Calculated properties

- tetragonal Zr$_5$Ru$_4$Cu (P4/mmm), (110) surface plane, 9.1 Å film: WC (remark: doubtful: it includes the strain energy of another functional's geometry) surface formation energy 2.27 J m⁻²
- orthorhombic Hf$_2$CrN$_3$ (Immm), (001) surface plane, 9.2 Å film: PET-OMat-S (machine-learned potential) surface formation energy 2.25 J m⁻²
- monoclinic ScBi$_3$Se$_6$ (P2$_1$/m), (010) surface plane, 8.0 Å film: PET-OMAD-S (machine-learned potential) surface formation energy 0.36 J m⁻²
- tetragonal BaFe$_2$Si$_2$ (I4/mmm), (101) surface plane, 11.4 Å film: LDA (VWN) (remark: doubtful: it includes the strain energy of another functional's geometry) surface formation energy 1.93 J m⁻²